DFT results

| crystal | symmetry | method | result |
|---|---|---|---|
| trigonal radium ruthenium hydride Ra2RuH6 | P-3m1, #164 | r2SCAN+rVV10 | total magnetic moment per atom 0.00 μ_B/atom |
| CsBiCo2O6 | R-3 | r²SCAN | ⟨γ⟩_Wulff 0.57 J m⁻²; percentage of total facet area from the dominant form in the equilibrium morphology 46 %; flatness of the crystal's equilibrium form 2.32; elongation of the equilibrium crystal habit 1; Wulff shape sphericity Ψ 0.80; formation energy at a particle size of 5 nm -1.231 eV/atom |